Calculated properties

According to r²SCAN+rVV10, the (010) surface of monoclinic lanthanum scandium indium oxide La2ScInO6 (space group P2_1/c) (d_slab = 8.8 Å) has an electron affinity χ of 2.71 eV.
At the MACE-MPA-0 (machine-learned potential) level, the (100) surface of tetragonal PtCu2 intermetallic (space group I4/mmm) (d_slab = 5.5 Å) shows a surface formation energy of 1.54 J/m2.
At the HSE06@PBE level, the (100) surface of monoclinic Ba2CaB2O6 (space group C2/m) (d_slab = 4.2 Å) shows a computed band-gap energy of 3.73 eV.
At the DFT-PBE level, a neutral H interstitial in SiSn (space group Ama2) (48-atom cell) shows an electronic density of states near the Fermi level (within about 0.4 eV) of 0.378 states/eV per atom.
According to DFT-PBEsol, CoNiGeSi (space group P21) has a volume of 11.5 Å^3/atom.
According to DFT-PBEsol, neutral C on the Si site (next to 1 C) in trigonal Si3CSn2 (space group P3m1) (simulation box of 24 atoms) has a maximum displacement of a host atom from its unrelaxed position of 0.337 angstrom.
According to DFT-PBEsol, a neutral vacant Al site (site 1 of 3) in trigonal scandium indium aluminum nitride ScIn2Al3N6 (space group P3m1) (36-atom cell, chemical potentials of the pure elements) has a defect formation enthalpy ΔHf of 8.90 eV.
At the DFT (r2SCAN) level, the (10-10) surface of hexagonal platinum telluride PtTe (space group P6_3/mmc) (d_slab = 11.0 Å) (remark: doubtful) shows an electronic density of states near the Fermi level (within about 0.2 eV) of 0.479 states/eV per atom.
According to DFT (LDA), the (10-10) surface of wurtzite InSb (space group P63mc) (4.0 Å film) (remark: doubtful: it includes the strain energy of another functional's geometry) has a surface formation energy of 0.41 J/m2.
At the DFT-PBEsol level, the (100) surface of tetragonal Ag2HgSiTe4 (space group I-42m) (d_slab = 6.3 Å) shows a surface formation energy of 0.37 J/m2.
According to PET-OMat-S (machine-learned potential), tetragonal PbSnTeSe (space group P4/mmm) has a volume of 31.8 Å^3/atom.
At the DFT-PBEsol level, the (101) surface of KFe2As2 (space group I4/mmm) (7.1 Å film) shows an average nearest-neighbour interatomic distance of 2.499 angstrom, a film thickness measured between the outermost atomic centers of 6.146 angstrom and a shortest interatomic distance d_min of 2.277 angstrom.
According to DFT-PBE, the (001) surface of stolzite (PWO) (d_slab = 6.1 Å) has a surface formation energy of 0.21 J/m2.
At the PET-OMat-S (machine-learned potential) level, tetragonal GeC3 (space group P-4m2) shows a volume of 8.7 Å^3/atom.
At the MACE-MPA-0 (machine-learned potential) level, a neutral vacant Si site in tetragonal tungsten disilicide (supercell size: 27 atoms, chemical potential limit: Si-rich) shows a defect formation enthalpy ΔHf of 1.93 eV.
According to DFT (LDA), a (100) film of MgAg3 (about 8 Å thick) has a WF of 4.37 eV.